Calculations on a surface Hf atom (bonded to 6 O, and to Cl of the adsorbate; 1.5 Å below the adsorbate-free surface's top heavy atom) beside intact adsorbed SiCl2 on hydroxylated monoclinic HfO2(-111), with 2.3 terminal OH and 2.3 bridging OH per nm² (coverage 0.76 per nm²) with r2SCAN+rVV10 (remark: at best metastable, as a reacted form is lower) yield a shortest bond length Hf-O of 2.05 Å, a longest bond length Hf-O of 2.24 Å and a bond length Hf-Cl (to the adsorbate) of 2.68 Å.